Q: What does r²SCAN-D4/SMD//B3LYP-D4 give for the aqueous cleavage of the Si-O bond of Si(CH2Cl)(OH)2-OSiH3 (a cluster model of a low-k film or a silane's monolayer) by HF2⁻ (3 further explicit waters, etchant at 1 mol/L, associative path) (remark: this method missed its lab check; the change with temperature is unreliable)?
A: The log10 of the pseudo-first-order Eyring rate constant per bond in s⁻¹ at 80 °C and 1 mol/L etchant is 3.9.

Task: estimate the DLPNO-CCSD(T)/CBS//B3LYP-D4 plus ωB97M-V/SMD solvation result for the aqueous oxidation of the Ge-Si bond of Ge(SiH3)(OH)2-SiH3 (a cluster model of SiGe) by HO2⁻ (no further explicit waters, etchant at 1 mol/L, multistep oxidation) (remark: this method missed its lab check; the change with temperature is unreliable; with so few waters the separated reactants lie too high, so the etchant seems too reactive; ωB97M-V's barriers for Ge and SiGe are far above those from measured etch rates).
Answer: log10 of the pseudo-first-order Eyring rate constant per bond in s⁻¹ at 80 °C and 1 mol/L etchant 8.3